Compound	Space group	Case	Theory	P-wave modulus M as provided to AMSET [GPa]
rhodium tantalum oxide (RhTaO₄)	No. 109	-	strained cells' stresses (r²SCAN)	375
thallium tantalum selenide (Tl₃TaSe₄)	No. 217	-	strained cells' stresses (r²SCAN+rVV10)	36
Mg3In2Se6	R-3m	temperature: 600, bands: hse06, carriers: electrons, doping: 19	strained cells' stresses (r²SCAN+rVV10)	66
Mg2CdZn2S5	I-4m2	-	strained cells' stresses (r²SCAN+rVV10)	100
barium phosphide (BaP₂)	No. 14	-	strained cells' stresses (r²SCAN+rVV10)	74
La2Mo3O12	C2/c	-	strained cells' stresses (r²SCAN+U)	98
Cu2ZnSiTe3S	Cm	-	strained cells' stresses (r²SCAN)	102
calcium metaniobate (CaNb₂O₆)	No. 60	-	strained cells' stresses (r²SCAN)	181
lithium tin sulfide (Li₂SnS₃)	No. 15	-	strained cells' stresses (r²SCAN+rVV10)	96
epsilon-indium monoselenide	No. 187	-	strained cells' stresses (r²SCAN+rVV10)	48
BaSrMgP2	Cmc21	-	strained cells' stresses (r²SCAN+rVV10)	76
tetragonal BaO2	I4/mmm	-	strained cells' stresses (r²SCAN)	131
copper mercury aluminum sulfide (CuHg₂AlS₄)	No. 82	-	strained cells' stresses (r²SCAN)	103
YSb3Te6	P21/m	-	strained cells' stresses (r²SCAN+rVV10)	45
gallium aluminum tin telluride (GaAlSnTe)	No. 9	-	strained cells' stresses (r²SCAN+rVV10)	82
PZO (PbZrO₃)	No. 148	-	strained cells' stresses (r²SCAN+rVV10)	89
ordered Mg₀.₅Hg₀.₅S	No. 115	-	strained cells' stresses (r²SCAN)	82
Cu₂In₂SiS₆	No. 9	-	strained cells' stresses (r²SCAN)	85
CaSn4Te5	R-3m	temperature: 900, bands: hse06, carriers: electrons, doping: 19	strained cells' stresses (r²SCAN+rVV10)	85
MgZnSi2As4	I-4	temperature: 600, bands: hse06, carriers: holes, doping: 19	strained cells' stresses (r²SCAN)	122
silver gallium tin selenide (AgGaSnSe₄)	No. 82	-	strained cells' stresses (r²SCAN)	52
Sr4Bi2O	I4mm	-	strained cells' stresses (r²SCAN+rVV10)	75
SrGeOSe₂	No. 19	-	strained cells' stresses (r²SCAN+rVV10)	52
Zn₂Si₂AsP₃	No. 5	-	strained cells' stresses (r²SCAN)	165
BaCu2Se2	Pnma	-	strained cells' stresses (r²SCAN+rVV10)	111
Ca₃(BO₃)P	No. 194	temperature: 600, carriers: electrons, doping: 19	DFT (r2SCAN)	137
Ag₂ZnSiTe₄	No. 82	-	strained cells' stresses (r²SCAN+rVV10)	73
RhSbSe	P213	-	strained cells' stresses (r²SCAN)	223
ScInTe3	Cmc21	-	strained cells' stresses (r²SCAN+rVV10)	46
stishovite (SiO2)	P42/mnm	-	strained cells' stresses (r²SCAN)	612
NaInS2	R-3m	-	strained cells' stresses (r²SCAN+rVV10)	105
bismuth cadmium selenide (Bi₄CdSe₇)	No. 164	-	strained cells' stresses (r²SCAN+rVV10)	64